Task: estimate the SCAN result for Sr5Pb3O8 (Imm2, no. 44).
Answer: computed bandgap energy 1.65 eV

Q: What does LAK give for a neutral Te-on-Sb antisite (next to 2 Se and 4 Te) in a sheet of Sb2SeTe2 (20-atom cell) (remark: doubtful)?
A: The vacuum work function is 4.53 eV.

Task: estimate the hybrid DFT (HSE06) result for a neutral O vacancy (site 2 of 2) in CdO (P63mc) (32-atom cell, O-rich) (remark: doubtful: it includes the strain energy of another functional's geometry).
Answer: E_form 2.52 eV

Q: What does DFT (r2SCAN) give for Sc2In3 (P4/m)?
A: The cell parameter a is 7.160 Å and the cell length c is 4.406 Å.

Task: estimate the PBEsol+DMFT result for C40 vanadium digermanide.
Answer: largest lasting magnetic moment of any d shell in the paramagnetic regime 0.294 μ_B, maximum instantaneous local moment of a d shell 1.911 μ_B and m*/m_band 1.299

Task: estimate the HISS result for a (010) slab of Ta5Mo (Cmmm, no. 65) (film thickness 20.8 Å) (remark: doubtful: it includes the strain energy of another functional's geometry).
Answer: surface energy σ 2.97 J/m^2

Task: estimate the DFT (PBEsol) result for Co2CuAg4Al (P4mm, no. 99).
Answer: heat of formation 0.13 eV atom⁻¹

Task: estimate the hybrid DFT (HSE06) result for WSnS2Te2 (Cm, no. 8).
Answer: computed bandgap energy 0.00 eV

Q: What does DFT (PBEsol) give for a S-for-O substitution (SO) (site 2 of 3) in Pd4AgO8 (C2/m, no. 12) (site fraction 1/16)?
A: The DOS near EF (about ±0.4 eV) is 0.447 states/eV per atom.

Task: estimate the HSEsol result for a P-for-As substitution (PAs) in CuCo2As2O8 (P-1, no. 2) (site fraction 1/8).
Answer: computed E_gap (HOMO-LUMO) 2.622 eV, net spin magnetisation per cell 28 μ_B and maximum local spin moment 2.670 μ_B

Q: What does PET-OMAD-S+D3(BJ) (machine-learned potential) give for Ga3TeSeS (Cm)?
A: The compression modulus is 37 GPa.

Q: What does HSE06+D3(BJ) give for Nb2ReWSe8 (Cm) (remark: doubtful: the average over energy may be far from the value at the Fermi level itself, and can even change the other way)?
A: The DOS near EF (about ±0.4 eV) is 0.226 states/eV per atom.

Task: estimate the DFT (PBEsol) result for the neutral Cd vacancy (VCd) (site 3 of 3) in Cd3Zn5Se8 (Pmm2, no. 25) (cell size N_atoms = 32).
Answer: computed largest eigenvalue gap in the neighborhood of the Fermi level 0.814 eV and computed E_gap (HOMO-LUMO) 0.000 eV

Task: estimate the hybrid DFT (HSE06) result for Pt9Ge5As (P2_1/m, no. 11) (middle pair).
Answer: DOS near EF (about ±0.4 eV) 0.293 states/eV per atom

Task: estimate the DFT (r2SCAN) result for the neutral Hf vacancy (VHf) in Hf2NbC3 (P-3m1, no. 164) (relative to the pure elements, supercell of 24 atoms).
Answer: E_form 8.21 eV

Q: What does hybrid DFT (HSE06) give for an Al-for-Si substitution (Al(Si)) in TaVSi (Pnma, no. 62) (site fraction 1/8)?
A: The DOS near EF (about ±0.4 eV) is 0.288 states/eV per atom.

Task: estimate the DFT (r2SCAN) result for neutral Sb on the Ta site (SbTa) in Ti2TaSb (P4_2/mmc, no. 131) (relative to the pure elements, supercell of 32 atoms).
Answer: E_form 0.24 eV

Q: What does hybrid DFT (HSE06) give for a Bi-for-Te substitution (BiTe) in Cd2HgSe2Te (Imm2, no. 44) (site fraction 1/5)?
A: The computed E_gap (HOMO-LUMO) is 0.000 eV.

Q: What does optB88-vdW give for cubic hafnium vanadate (Pa-3, no. 205)?
A: The computed largest eigenvalue gap in the neighborhood of the Fermi level is 2.718 eV and the computed E_gap (HOMO-LUMO) is 2.718 eV.

Task: estimate the DFT (r2SCAN) result for Mg4Cd4S2AsTe5 (C2, no. 5) (widely separated impurity pair).
Answer: computed largest eigenvalue gap in the neighborhood of the Fermi level 1.185 eV and computed E_gap (HOMO-LUMO) 0.074 eV

Task: estimate the MACE-MPA-0 (machine-learned potential) result for Ca4Ir4Ga2SiGe (I4mm, no. 107).
Answer: compression modulus 66 GPa

Q: What does optB88-vdW give for Mg3Cd2HgS6 (Cm)?
A: The computed largest eigenvalue gap in the neighborhood of the Fermi level is 1.688 eV and the computed E_gap (HOMO-LUMO) is 1.688 eV.

Q: What does r²SCAN+D4 give for an As-for-S substitution (AsS) in In4Se3S (P6_3mc, no. 186) (site fraction 1/6) (remark: doubtful)?
A: The net spin magnetisation per cell is 0.125 μ_B and the maximum local spin moment is 0.041 μ_B.

Q: What does PET-OMat-S (machine-learned potential) give for a (010) slab of YB2C (Pbam, no. 55) (film thickness 3.4 Å)?
A: The surface energy σ is 2.34 J/m^2.